Calculated properties

Within r²SCAN, Si substituting for Ga in InGa2As2Sb (Imm2) (under -1% of biaxial strain in the (001) plane (on the ordered crystal's own axes), 25% Si) is found to have a calculated energy gap between occupied and unoccupied states of 0.000 eV.
Within PW91, a bismuth-on-silicon substitution (site 2 of 2) in ordered Si0.25Ge0.75 (P3m1) (25% Bi-doped, under -0.75% (0001) epitaxial strain) is found to have a calculated energy gap between occupied and unoccupied states of 0.000 eV.
Within HSEsol, a carbon-on-nitrogen substitution (site 2 of 2) in a sheet of ScNbN2Br2 (25% C substitution) is found to have a calculated energy gap between occupied and unoccupied states of 0.000 eV.
Within GGA-PBEsol, Be substituting for Ga (site 2 of 3) in InGa3As4 (R3m) (1 in 12) is found to have a calculated energy gap between occupied and unoccupied states of 0.000 eV.
A boron-on-carbon substitution in LiC (lithium carbide) (Immm) (-1.5% biaxial strain in the (100) plane, 1/16 doping) was studied in HSE06@PBE, where its calculated energy gap between occupied and unoccupied states equals 1.807 eV, its net spin magnetic moment per cell equals 1 μ_B and its largest local magnetic moment (spin contribution) equals 0.138 μ_B.
Sc7AlN8 (Cmmm) was studied in DFT-LDA, where its calculated energy gap between occupied and unoccupied states equals 0.000 eV.
Within HSE, a carbon-on-nitrogen substitution (next to 3 Si) in ordered Ge1.5Si1.5N4 (R3) (sublattice concentration 1/16) is found to have a calculated energy gap between occupied and unoccupied states of 2.392 eV, a net spin magnetic moment per cell of 1 μ_B and a largest local magnetic moment (spin contribution) of 0.378 μ_B.
An iron-on-molybdenum substitution in ordered W0.5Mo0.5S1.5Se0.5 (P3m1) (sublattice concentration 1/4) was studied in PBE0, where its calculated energy gap between occupied and unoccupied states equals 0.761 eV, its net spin magnetic moment per cell equals 2 μ_B and its largest local magnetic moment (spin contribution) equals 3.048 μ_B.